DFT results

Task: estimate the LDA result for OsAlB in Cmcm, No. 63.
Answer: attenuation length at a wavelength of 30.4 nm from time-dependent DFT 29.3 nm, attenuation length at a wavelength of 58.4 nm from time-dependent DFT 8.1 nm, reflectance at a wavelength of 30.4 nm from time-dependent density functional theory 1.19 % and reflectance at a wavelength of 58.4 nm from time-dependent density functional theory 24.5 %

Task: estimate the LDA result for NaMgCl<sub>3</sub> in R-3, No. 148.
Answer: attenuation length at a wavelength of 30.4 nm from time-dependent DFT 135.1 nm, attenuation length at a wavelength of 58.4 nm from time-dependent DFT 14.9 nm, reflectance at a wavelength of 30.4 nm from time-dependent density functional theory 0.19 %, reflectance at a wavelength of 58.4 nm from time-dependent density functional theory 6.3 % and absorption length ratio L<sub>abs</sub>(30.4 nm)/L<sub>abs</sub>(58.4 nm) 9.1

Task: estimate the LDA result for Ta<sub>4</sub>VC<sub>5</sub> in I4/m, No. 87.
Answer: attenuation length at a wavelength of 30.4 nm from time-dependent DFT 6.5 nm, attenuation length at a wavelength of 58.4 nm from time-dependent DFT 6.0 nm, reflectance at a wavelength of 30.4 nm from time-dependent density functional theory 3.31 % and reflectance at a wavelength of 58.4 nm from time-dependent density functional theory 34.8 %

Task: estimate the LDA result for Be<sub>5</sub>CN<sub>2</sub> in I-4m2, No. 119.
Answer: attenuation length at a wavelength of 30.4 nm from time-dependent DFT 45.1 nm, attenuation length at a wavelength of 58.4 nm from time-dependent DFT 8.6 nm, reflectance at a wavelength of 30.4 nm from time-dependent density functional theory 1.05 % and reflectance at a wavelength of 58.4 nm from time-dependent density functional theory 33.9 %

Q: What does LDA give for Li2AuP in P63/mmc?
A: The attenuation length at a wavelength of 30.4 nm from time-dependent DFT is 24.7 nm, the attenuation length at a wavelength of 58.4 nm from time-dependent DFT is 19.7 nm, the reflectance at a wavelength of 30.4 nm from time-dependent density functional theory is 0.30 %, the reflectance at a wavelength of 58.4 nm from time-dependent density functional theory is 5.2 % and the absorption length ratio L<sub>abs</sub>(30.4 nm)/L<sub>abs</sub>(58.4 nm) is 1.3.

Q: What does LDA give for RbLiS in P4/nmm, No. 129?
A: The attenuation length at a wavelength of 30.4 nm from time-dependent DFT is 62.6 nm, the attenuation length at a wavelength of 58.4 nm from time-dependent DFT is 13.3 nm, the reflectance at a wavelength of 30.4 nm from time-dependent density functional theory is 0.35 %, the reflectance at a wavelength of 58.4 nm from time-dependent density functional theory is 3.9 % and the absorption length ratio L<sub>abs</sub>(30.4 nm)/L<sub>abs</sub>(58.4 nm) is 4.7.

Q: What does LDA give for Ba2MgCl6 in C2/m?
A: The attenuation length at a wavelength of 30.4 nm from time-dependent DFT is 124.1 nm, the attenuation length at a wavelength of 58.4 nm from time-dependent DFT is 7.6 nm, the reflectance at a wavelength of 30.4 nm from time-dependent density functional theory is 0.52 %, the reflectance at a wavelength of 58.4 nm from time-dependent density functional theory is 15.7 % and the absorption length ratio L<sub>abs</sub>(30.4 nm)/L<sub>abs</sub>(58.4 nm) is 16.4.

Q: What does r²SCAN give for Pt<sub>3</sub>Cd in Cmmm, No. 65?
A: The attenuation length at a wavelength of 30.4 nm from time-dependent DFT is 9.2 nm, the attenuation length at a wavelength of 58.4 nm from time-dependent DFT is 4.9 nm, the reflectance at a wavelength of 30.4 nm from time-dependent density functional theory is 2.6 % and the reflectance at a wavelength of 58.4 nm from time-dependent density functional theory is 19.0 %.

Q: What does r²SCAN give for rhombohedral LaAlO<sub>3</sub> in R-3c, No. 167?
A: The attenuation length at a wavelength of 30.4 nm from time-dependent DFT is 22.4 nm, the attenuation length at a wavelength of 58.4 nm from time-dependent DFT is 7.3 nm, the reflectance at a wavelength of 30.4 nm from time-dependent density functional theory is 2.09 % and the reflectance at a wavelength of 58.4 nm from time-dependent density functional theory is 8.7 %.

Q: What does LDA give for EuZnCl<sub>4</sub> in I4<sub>1</sub>/a, No. 88?
A: The attenuation length at a wavelength of 30.4 nm from time-dependent DFT is 48.9 nm, the attenuation length at a wavelength of 58.4 nm from time-dependent DFT is 12.4 nm, the reflectance at a wavelength of 30.4 nm from time-dependent density functional theory is 0.48 %, the reflectance at a wavelength of 58.4 nm from time-dependent density functional theory is 5.5 % and the absorption length ratio L<sub>abs</sub>(30.4 nm)/L<sub>abs</sub>(58.4 nm) is 3.9.

Q: What does LDA give for Tc<sub>2</sub>B<sub>2</sub>C in P6<sub>3</sub>/mmc, No. 194?
A: The attenuation length at a wavelength of 30.4 nm from time-dependent DFT is 19.5 nm, the attenuation length at a wavelength of 58.4 nm from time-dependent DFT is 5.2 nm, the reflectance at a wavelength of 30.4 nm from time-dependent density functional theory is 0.68 % and the reflectance at a wavelength of 58.4 nm from time-dependent density functional theory is 39.5 %.

Task: estimate the r²SCAN result for B2 TiPt.
Answer: attenuation length at a wavelength of 30.4 nm from time-dependent DFT 6.8 nm, attenuation length at a wavelength of 58.4 nm from time-dependent DFT 7.3 nm, reflectance at a wavelength of 30.4 nm from time-dependent density functional theory 3.18 % and reflectance at a wavelength of 58.4 nm from time-dependent density functional theory 12.4 %

Task: estimate the LDA result for WRu<sub>3</sub>B<sub>8</sub> in Pmm2, No. 25.
Answer: attenuation length at a wavelength of 30.4 nm from time-dependent DFT 23.1 nm, attenuation length at a wavelength of 58.4 nm from time-dependent DFT 5.8 nm, reflectance at a wavelength of 30.4 nm from time-dependent density functional theory 1.05 % and reflectance at a wavelength of 58.4 nm from time-dependent density functional theory 35.5 %

Task: estimate the LDA result for MgPt5As in P4/mmm.
Answer: attenuation length at a wavelength of 30.4 nm from time-dependent DFT 11.7 nm, attenuation length at a wavelength of 58.4 nm from time-dependent DFT 6.4 nm, reflectance at a wavelength of 30.4 nm from time-dependent density functional theory 1.68 % and reflectance at a wavelength of 58.4 nm from time-dependent density functional theory 17.4 %

Q: What does LDA give for Li<sub>2</sub>BaSiS<sub>4</sub> in I-42m, No. 121?
A: The attenuation length at a wavelength of 30.4 nm from time-dependent DFT is 158.1 nm, the attenuation length at a wavelength of 58.4 nm from time-dependent DFT is 13.9 nm, the reflectance at a wavelength of 30.4 nm from time-dependent density functional theory is 0.27 %, the reflectance at a wavelength of 58.4 nm from time-dependent density functional theory is 8.5 % and the absorption length ratio L<sub>abs</sub>(30.4 nm)/L<sub>abs</sub>(58.4 nm) is 11.4.

Q: What does LDA give for Li5S2Cl in R3m?
A: The attenuation length at a wavelength of 30.4 nm from time-dependent DFT is 636.4 nm, the attenuation length at a wavelength of 58.4 nm from time-dependent DFT is 23.2 nm, the reflectance at a wavelength of 30.4 nm from time-dependent density functional theory is 0.10 %, the reflectance at a wavelength of 58.4 nm from time-dependent density functional theory is 4.5 % and the absorption length ratio L<sub>abs</sub>(30.4 nm)/L<sub>abs</sub>(58.4 nm) is 27.4.